r2SCAN gives GeSn (P-6m2) (-1.5% uniaxial strain along [0001]) an electronic density of states near the Fermi level (within about 0.2 eV) of 0.033 states/eV per atom, an elastic strain energy of 2.494 meV per atom and a uniaxial tensile stress (negative in compression) of -1.852 GPa. vdW-DF3-opt1 gives LaRh2Zn3 (P6/mmm) (+2% uniaxial strain along [1-100], other dimensions held) an electronic density of states near the Fermi level (within about 0.2 eV) of 0.493 states/eV per atom. AM05 gives Sn3SiGe4 (Cm) (+3% uniaxial strain along [001], other dimensions held) an electronic density of states near the Fermi level (within about 0.2 eV) of 0.111 states/eV per atom. rev-vdW-DF2 predicts that Cu2O2PbS2Sr (P3m1) has an electronic density of states near the Fermi level (within about 0.2 eV) of 0.782 states/eV per atom. HSE06 predicts that SrNi2In3 (P6/mmm) has an electronic density of states near the Fermi level (within about 0.2 eV) of 0.490 states/eV per atom. BEEF-vdW gives MoS2Se2V (P3m1) (at 3 GPa) an electronic density of states near the Fermi level (within about 0.2 eV) of 0.248 states/eV per atom, a spin polarization around the Fermi energy of -54.64 % and a maximum site-projected spin moment of 0.841 μ_B. LDA gives Rh (P63/mmc) (+1% biaxial strain in the (0001) plane) an electronic density of states near the Fermi level (within about 0.2 eV) of 1.449 states/eV per atom, a mean Fermi velocity ⟨v_F⟩ of 4.182 10⁵ m/s, an elastic strain energy of 5.215 meV per atom and a direction-averaged in-plane stress σ_ip (positive for tension) of 5.776 GPa. PBEsol gives MnP-type PtGe (Pnma) (-1.5% biaxial strain in the (100) plane) an electronic density of states near the Fermi level (within about 0.2 eV) of 0.235 states/eV per atom, an elastic strain energy of 4.588 meV per atom and a direction-averaged in-plane stress σ_ip (positive for tension) of -3.171 GPa. r2SCAN predicts that MoPt3 (Pmmn) (+1.6% biaxial strain in the (100) plane, other dimensions held) has an electronic density of states near the Fermi level (within about 0.2 eV) of 0.696 states/eV per atom, an elastic strain energy of 15.56 meV per atom and a direction-averaged in-plane stress σ_ip (positive for tension) of 9.694 GPa. WC gives MgRh5 (R32) (+2.4% biaxial strain in the (0001) plane) an electronic density of states near the Fermi level (within about 0.2 eV) of 1.482 states/eV per atom. AM05 gives AlLa2Rh2Si (P4mm) an electronic density of states near the Fermi level (within about 0.2 eV) of 0.457 states/eV per atom. HISS gives AlGaNi2 (P63/mmc) an electronic density of states near the Fermi level (within about 0.2 eV) of 0.296 states/eV per atom.